Task: estimate the r2SCAN+rVV10 result for LaAgSb2 (space group P4/nmm).
Answer: formation energy per atom -0.86 eV/atom

Q: What does r2SCAN give for FePS (space group P21/c)?
A: The formation energy per atom is -0.38 eV/atom.

Task: estimate the r2SCAN result for Rb2GeCl6 (space group P63mc).
Answer: formation energy per atom -1.61 eV/atom

Task: estimate the r2SCAN result for Sc2(CN2)3 (space group C2/m).
Answer: formation energy per atom -0.82 eV/atom

Task: estimate the r2SCAN result for cubic NaTiIr2 intermetallic (space group Fm-3m, No. 225).
Answer: formation energy per atom -0.22 eV/atom

Task: estimate the r2SCAN result for monoclinic HgV2O6 (mercury vanadium oxide) (space group C2/m, No. 12).
Answer: formation energy per atom -2.05 eV/atom

Q: What does r2SCAN give for MgIr4GaAl2 (space group P4/mmm)?
A: The formation energy per atom is -0.80 eV/atom.

Task: estimate the r2SCAN+rVV10 result for trigonal Bi2Te (bismuth telluride) (space group P-3m1, No. 164).
Answer: formation energy per atom -0.01 eV/atom

Q: What does PBEsol give for tetragonal ScCoCuAl5 intermetallic (space group I4mm, No. 107)?
A: The formation energy per atom is -0.43 eV/atom.

Task: estimate the r2SCAN+rVV10 result for BiCl (space group C2/m).
Answer: formation energy per atom -0.78 eV/atom
In the lab, BiCl (phase not stated) shows a formation enthalpy of -31.2 kcal/mol (single crystal, 298 K).

Task: estimate the PBEsol result for rhombohedral ZnCrF6 (zinc chromium fluoride) (space group R-3, No. 148).
Answer: formation energy per atom -2.39 eV/atom

Task: estimate the r2SCAN result for cubic Li17Sr6Ni6 intermetallic (space group Fm-3m, No. 225).
Answer: formation energy per atom 0.12 eV/atom

Q: What does HSE06+D3 give for FeOCl-type ZrNCl?
A: The formation energy per atom is -2.00 eV/atom.

Task: estimate the r2SCAN+rVV10 result for CsCuZrSe3 (space group Cmcm).
Answer: formation energy per atom -1.35 eV/atom

Task: estimate the r2SCAN result for rhombohedral NaSm(CO3)2 (space group R-3, No. 148).
Answer: formation energy per atom -2.25 eV/atom

Task: estimate the r2SCAN result for ScZnSn (space group P63/mmc).
Answer: formation energy per atom -0.51 eV/atom

Task: estimate the HSE06 result for rhombohedral CuAlSbI (space group R3m, No. 160).
Answer: formation energy per atom -0.28 eV/atom

Task: estimate the r2SCAN+rVV10 result for orthorhombic Na2HgTiO4 (sodium mercury titanium oxide) (space group Amm2, No. 38).
Answer: formation energy per atom -1.99 eV/atom

Task: estimate the r2SCAN+rVV10 result for fcc Sc (treated as non-magnetic).
Answer: formation energy per atom 0.10 eV/atom

Task: estimate the r2SCAN+rVV10 result for monoclinic LiAgAs2Te4 (space group Cm, No. 8).
Answer: formation energy per atom -0.21 eV/atom

Task: estimate the r2SCAN result for tetragonal PrRuGe (praseodymium ruthenium germanide) (space group P4/nmm, No. 129).
Answer: formation energy per atom -0.71 eV/atom

Q: What does r2SCAN+rVV10 give for orthorhombic RbCuS (rubidium copper sulfide) (space group Cmcm, No. 63)?
A: The formation energy per atom is -0.81 eV/atom.

Q: What does r2SCAN give for PbLaSe (space group P4/nmm)?
A: The formation energy per atom is -1.48 eV/atom.

Q: What does r2SCAN give for trigonal Mg3Ti5C2O4 (space group P3m1, No. 156)?
A: The formation energy per atom is -1.98 eV/atom.

Q: What does r2SCAN give for cubic BaPdP (barium palladium phosphide) (space group P213, No. 198)?
A: The formation energy per atom is -1.11 eV/atom.

Task: estimate the r2SCAN result for hexagonal LiGe (lithium germanide) (space group P-6m2, No. 187).
Answer: formation energy per atom -0.13 eV/atom

Q: What does r2SCAN give for cubic NaPtB (sodium platinum boride) (space group P213, No. 198)?
A: The formation energy per atom is -0.24 eV/atom.

Task: estimate the r2SCAN result for tetragonal SrPb2F6 (strontium lead fluoride) (space group I4/mmm, No. 139).
Answer: formation energy per atom -3.12 eV/atom

Q: What does r2SCAN+rVV10 give for tetragonal CaMgBiAs (calcium magnesium bismuth arsenide) (space group I4/mmm, No. 139)?
A: The formation energy per atom is -0.82 eV/atom.

Q: What does r2SCAN give for cubic SrBi4Te3 (strontium bismuth telluride) (space group Pm-3m, No. 221)?
A: The formation energy per atom is -0.51 eV/atom.

Task: estimate the r2SCAN result for tetragonal Pt5SiH2 (space group P4/mmm, No. 123).
Answer: formation energy per atom -0.19 eV/atom

Q: What does r2SCAN+rVV10 give for monoclinic SnO(SO4) (space group C2/c, No. 15)?
A: The formation energy per atom is -1.57 eV/atom.